Simulation summary

formula, symmetry, system, functional, remark, result
hcp Co, P63/mmc, "Re migration by the vacancy mechanism, path: the lowest for long-range travel, on Co's site, paired with a vacancy of Co", RPBE, a rival form or path lies close; this method missed its lab check, "lowest eigenvalue of the saddle-point elastic dipole tensor relative to the orientation-averaged ground state (positive for lattice expansion) -1.5 eV; middle principal value of the elastic dipole difference between the transition state and the orientational average of the ground state, positive for expansion 3.3 eV; highest principal value of the activation elastic dipole tensor (saddle point minus orientation-averaged ground state, positive for expansion) 6.4 eV"
amorphous In-Ga-O with In:Ga = 1:2, -, "Ga atom (bonded to 5 O; 3.68 Å from the defect) at an O vacancy (charge +2; the missing O was bonded to 3 Ga; nearest metals Ga at 2.1 Å, Ga at 2.4 Å, Ga at 2.5 Å, In at 3.2 Å and Ga at 3.3 Å)", LAK on r²SCAN geometries, such values missed their lab check; a learned potential made the glass, gallium-71 quadrupolar coupling C_Q -19.1 MHz
sapphire (Al₂O₃), -, "Ga-Ga pair (GaAl–GaAl), charge -1, spin 1/2, about C1 symmetry, nucleus: Ga with 6 O at 1.86 to 2.12 Å, part of the defect, 2.85 Å from the atom with the most spin", r²SCAN on HSE06 geometries, this charge is never the stable one, ⁶⁹Ga quadrupolar coupling constant CQ 9.69 MHz; spin-up minus spin-down electron count in the atom's Voronoi cell 0.002 electrons
H in-diffusion at Rh(211) (stepped surface), -, "most weakly bound H adatom at a coverage of 15.5 atoms/nm² (11 per cell), the rest remaining adsorbed, from its most stable surface site to its most stable subsurface site within 2.15 Å of the surface", r²SCAN+rVV10 on rescaled rev-vdW-DF2 geometries, not checked against measurements; the slab may have a lower magnetic state, overall energy barrier without zero-point correction 0.74 eV
Ni(CH₂CHCH₂)* → Ni* + CH₂CHCH₂* on the Ni(111) surface, -, -, r²SCAN+rVV10//rev-vdW-DF2, this method puts whole depositions too far uphill, ΔE_rxn (species adsorbed separately) -0.05 eV
an O vacancy near the interface of amorphous Al2O3 on SnO(001), -, "6.0 Å into the amorphous Al2O3 from interface 1, total charge 0, reaction: the O vacancy + H2 → 2 H on its cations", HSE06+D3(BJ) + transition-state theory with a kT/h prefactor, one path at one site in one model; not checked against measurements, "log10(kf/s⁻¹) with zero-point energy correction at 125 °C 6.7; log10(kf/s⁻¹) with zero-point energy correction at 400 °C 9.5; log10 of the backward rate constant in s⁻¹, including ZPE correction, at 125 °C -11.8; log10 of the backward rate constant in s⁻¹, including ZPE correction, at 400 °C -1.5"
"Al₀.₇₅Sc₀.₂₅N:Zr with compensating cation vacancies, layered hexagonal with the layers fixed flat, cation-site fractions 6.25% Zr and 2.08% vacant", -, "epitaxially strained to the (0001) plane of the wurtzite phase at 0% biaxial strain, single Al₃₂Sc₁₂Zr₃N₄₈ SQS", r²SCAN+rVV10, not checked against measurements, total energy relative to the wurtzite-structure film 200.6 meV per formula unit
amorphous InGaZnO₄ slab bearing 6.9 OH per square nanometer of surface, -, "band of the bend of OH bonded to Ga (the higher in wavenumber of 2 such; one mode per cell) at the reacting site before the step O-H* + WF6 → O-WF5* + HF, in-plane cell area of 1.2 nm²", PBEsol, "not checked against measurements; one small patch, and a learned potential made the glass; rough, from few k-points", total in-plane IR intensity per cell (both components added) 94 km/mol
reaction MoH2Cp2* → MoH2(cyclo[CCHCHCHCH])(Cp)* + H* on Mo(110) precovered with 11.4 H per nm², -, in-plane cell area 1.75 nm², harmonic transition-state theory on rev-vdW-DF2, "this method missed its lab check on clean surfaces' barriers; an adsorbate's ring lies on the surface, and has nearly left its metal; an adsorbed state may be short-lived; the barrier may be far too high, as the path may not begin at the reactant's lowest pose; may be too fast, as any rise to the separated fragments isn't counted", log₁₀ of the forward rate constant kf (s⁻¹) at 200 °C 2.4; log₁₀ of the forward rate constant kf (s⁻¹) at 300 °C 4.3; log₁₀ of the forward rate constant kf (s⁻¹) at 400 °C 5.7
monoclinic HfO₂, -, "Sn-Ta pair (SnHf–TaHf), spin-polarized, total moment 1 μB at charge state -2 and 2 μB at charge state -3", DD-r²SCAN, the pair isn't bound at some charges, mass-weighted displacement ΔQ between charge states -2 and -3 1.67 amu^½ Å; ΔR_max between charge states -2 and -3 0.10 angstrom
CH₃F* → CH₃* + F* on Co/Si-terminated CoSi₂(110), -, -, r²SCAN+rVV10//rev-vdW-DF2, the same calculation in rev-vdW-DF2 missed its lab check, "Ea from the adsorbed reactant 0.90 eV; transition-state level on the energy profile, with the gas-phase reactant as zero 0.53 eV"
AlN, -, "Ge-N pair (Ge_Al–Nᵢ), charge -1, spin 1/2, about Cs symmetry, nucleus: N with 1 N at 1.47 Å, 1 Ge at 1.79 Å and 3 Al at 2.02 to 2.18 Å, part of the defect, 1.79 Å from the atom with the most spin", HSE06, this charge is never the stable one, isotropic part of the nitrogen-14 hyperfine tensor -4.49 MHz; nitrogen-14 anisotropic hyperfine parameter (A∥ − a)/2 0.30 MHz; ¹⁴N NQCC 5.36 MHz; electric field gradient asymmetry parameter 0.39; spin-up minus spin-down electron count in the atom's Voronoi cell -0.008 electrons; PAW-sphere s spin population of the atom -0.002 electrons
[Ca(C₂HO₄)(H₂O)₆]⁺ dissolved in water, -, "dodecahedral, singlet, ligand bound by 2 carboxyl O, protonated at carboxyl O; ligand, in any protonation state: oxalate", B3LYP-D4/C-PCM with no outer waters, -, bond distance from calcium to the nearest carboxyl oxygen of the ligand 2.405 angstrom; longest Ca–O coordination bond length to a carboxyl donor atom 2.573 angstrom; shortest Ca–Ow bond distance 2.444 angstrom; length of the longest calcium–water bond 2.493 angstrom
gas-phase reaction [InMe2Cl]2 → 2 InMe2Cl, -, -, a collision-limit estimate on CCSD(T)//PBE0-D3(BJ), not checked against measurements, "upper-bound log10 k(p→∞) at 200 °C, with k in s⁻¹ 3.8; upper-bound log10 k(p→∞) at 300 °C, with k in s⁻¹ 6.4; upper-bound log10 k(p→∞) at 400 °C, with k in s⁻¹ 8.3"
(011̄2) surface of α-AlF₃ at its hexacoordinate site, -, "reaction Al(NH2)* + 2 F* → Al vacancy + AlF2(NH2)(g) at a top Al atom (originally bonded to 6 F), surface area of 1.92 nm² per cell", RPBE//r²SCAN+rVV10, not checked against measurements, energy to desorb the etch product 3.57 eV
Ni₃Si, Pm3̄m, Zr substitutional on Ni (ZrNi), r2SCAN, -, "QTAIM atomic charge q(Zr) 1.50 e; Zr site moment, m(Zr) 0 μ_B; relaxation volume ΔV_rel 13.8 Å3; minimum Zr-Ni distance 2.53 angstrom; minimum Zr-Si distance 2.69 angstrom"